Simulation summary

gaseous MoHF4 (name: tetrafluorohydridomolybdenum) was studied in ωB97X-D3(BJ), where its lowest Hirshfeld spin population among the fluorine atoms equals 0.00 and its highest Hirshfeld spin population among the fluorine atoms equals 0.10.
Within DD-RSH-CAM, interstitial O in 4H-SiC (space group P63mc) is found to have a nearest-neighbour O–C distance, charge state 0 of 1.40 Å and a nearest-neighbour O–Si distance, charge state -2 of 1.77 Å.
Within optB88-vdW//r2SCAN+rVV10, the reaction [C4H9O3P]H* + MoO2Cl2 → [C4H9O3P]MoOCl2(OH)* at a full inhibitor layer of butylphosphonic acid (bound by BuPO3H2 → PC4H10O3* + ½ H2; 5.9 per nm²) on bare Mo(110) surface (surface cell area 1.54 nm²) (remark: not checked against measurements; a higher saddle may lie on the way) is found to have a transition-state energy referenced to the reactants at infinite separation of 2.23 eV.
H adatom on a freestanding 2H-WTe2 monolayer was studied in DFT-HSE06 (remark: the same atoms are lower as another defect; such values missed their lab check), where its (1+/0) level relative to the valence band maximum equals 0.95 eV, its donor ionization energy (1+/0) equals 0.58 eV, its ε(+1/0) vs. vacuum equals -4.05 eV, its acceptor ionization energy (0/1-) equals 1.28 eV, its (0/1-) level's depth below the conduction band minimum equals 0.25 eV and its ε(0/-1) vs. vacuum equals -3.72 eV.
the gas-phase reaction AlMe2(nPr) → AlHMe2 + propene was studied in transition-state theory on ωB97M(2)//PBE0-D3(BJ) (remark: not checked against measurements), where its lg(k∞/s⁻¹) at T = 200 °C equals -1.4, its lg(k∞/s⁻¹) at T = 300 °C equals 1.1 and its lg(k∞/s⁻¹) at T = 400 °C equals 2.9.
Within DFT-PBEsol, the band of the antisymmetric Si-O stretch of O bonded to two Si (the higher in wavenumber of 2 such; one mode per cell) at the reacting site after the step O-H* + O-SiMe2(NMe2)* → (O)2SiMe2* + HNMe2 (earlier: SiMe2(NMe2)2 binds at O-H and loses NMe2 as HNMe2) on amorphous SiO2 with a surface OH density of 4.1 nm⁻² (1.5 nm² surface cell) (remark: one small patch, and a learned potential made the glass; the product may have lower forms) is found to have a bond length averaged over the stretching bonds of 1.643 Å.
Within DFT-r2SCAN, a Zn atom (bonded to 5 O; to 4 O without the defect; 3.47 Å from the defect) at an O vacancy holding one H (charge +1; as H on metal; the missing O was bonded to 1 In and 2 Ga; nearest metals Ga at 1.8 Å, Ga at 2.0 Å, In at 2.5 Å, In at 3.2 Å and Zn at 3.2 Å) in amorphous InGaZnO4 generated with a cooling rate of 270 K/ps (remark: not checked against measurements; a learned potential made the glass; includes a lasting rearrangement of the glass; without the cell's charged background, about 0.2 eV higher per unit of positive charge; with the core hole its sign may differ) is found to have an initial-state chemical shift of the Zn 1s binding energy from its mean in the defect-free film of -0.20 eV and an initial-state Zn 1s core-level shift (CLS) from the same atom's binding energy in the pristine structure of 0.02 eV.
Within DFT-r2SCAN, theta-TaN (space group P-6m2) (r2SCAN structure) (remark: its Fermi surface is small, so slight doping could change this greatly) is found to have an average carrier speed at the Fermi level of 4.46 ×10⁵ m/s.
Within scalar-relativistic CCSD(T), the isolated neutral O–Ge diatomic system (for the lowest-energy unrestricted determinant found) (remark: unlike r2SCAN's) is found to have a Nα − Nβ at R = 0.5 Å of 0.00.
Pca2₁ ZrO2 with 6.25% Pb on cation sites, compensated by vacancies on 3.12% of O sites (fully relaxed (zero stress), one Zr30Pb2O62 SQS realization, single ferroelectric domain, Voigt axes 1 ∥ long lattice vector and 3 ∥ P counted from fluorite) was studied in DFT-r2SCAN (remark: not checked against measurements), where its e33 piezoelectric coefficient equals -1.25 C/m², its e31 piezoelectric coefficient equals -1.89 C/m², its e32 piezoelectric coefficient equals -2.02 C/m², its e15 piezoelectric coefficient equals -0.30 C/m² and its e24 piezoelectric coefficient equals 0.66 C/m².
the aq. reaction producing NH2Br + InBrCl2(H2O) from Br2 + InCl2(NH2)(H2O) (1 mol dm⁻³ in pure water, undissociated forms, no explicit solvent) was studied in LC-ωPBE-D3(BJ)/SMD//B3LYP-D4 (remark: checked against only a few measurements), where its free energy of reaction ΔGr (T = 25 °C) equals -0.3 kJ mol⁻¹.
Within HSE06 on r2SCAN+rVV10 geometries, zinc blende AlN with Zn on 4.17% of the cation sites and Ta on 2.08% of the cation sites (stress-free, one quasi-random Al45Zn2TaN48 cell) (remark: not checked against measurements) is found to have a valence band edge relative to the wurtzite VBM, with levels aligned at the anions of 0.75 eV and a ΔCBM vs. wurtzite, anion alignment of -0.46 eV.
the reaction Al(CH3)(Cp)* → Al(Cp)* + CH3* on Al-terminated θ-CuAl2(001) was studied in harmonic transition-state theory on rev-vdW-DF2 (remark: this method missed its lab check on barriers; the barrier may be far too high, as the path may not begin at the reactant's lowest pose; the path may not begin at the reactant's pose), where its 300 °C reverse rate constant per site at unit coverages, log10(k/s⁻¹) equals 8.1.
Within B2GP-PLYP-D3(BJ)//ωB97X-D3(BJ), gaseous Nb(NMe2)2⁺ (triplet, cation of: bis(dimethylamido)niobium) (remark: the singlet is spin-contaminated, so the true gap is probably about twice this) is found to have a relative electronic energy of the singlet (triplet = 0) of 0.24 eV.
Within r2SCAN-D4/SMD//B3LYP-D4, the aqueous cleavage of the Si-Si bond of SiH2(SiH3)-SiH3 (a cluster model of silicon) by water (helped by F⁻) (3 further explicit waters, etchant at 1 mol/L, direct path with no adduct) (remark: this method missed its lab check; the change with temperature is unreliable; rough, as its top isn't a saddle) is found to have a log10 k (Eyring, per bond, k in s⁻¹, 80 °C, 1 M etchant) of -5.7.
the gas-phase reaction e + PH2(CF3) → PH(CF3)⁺ + H + 2e with rearrangement of the fragment ion was studied in PBE0-D3(BJ)//ωB97X-D3(BJ) (remark: not checked against measurements), where its thermodynamic threshold energy at 0 K equals 11.77 eV.